We ran r²SCAN+rVV10 on Al:ZrO2 (polar Pca2_1, 12.5% cation substitution, adjacent cation planes ⊥ a filled in sequence, compensating vacancies on 3.12% of O sites) (stress-free, Zr28Al4O62 cell, uniform polarization reversal through the tetragonal structure) (remark: not checked against measurements; the polar phase is strongly distorted; the reversed state isn't stable) and found that its energy barrier to the tetragonal phase is 0.7 meV per formula unit. We ran HSE06 on r²SCAN+rVV10 geometries on polar orthorhombic (Pca2_1) ZrO2, Al on 6.25% of cation sites, Si on 3.12% of cation sites, compensating O vacancies on 1.56% of O sites (stress-free, one quasi-random Zr29Al2SiO63 cell, uniform polarization reversal through the tetragonal structure) (remark: not checked against measurements; the polar phase is strongly distorted; the reversed state isn't stable) and found that its energy barrier to the tetragonal phase is 3.8 meV per formula unit.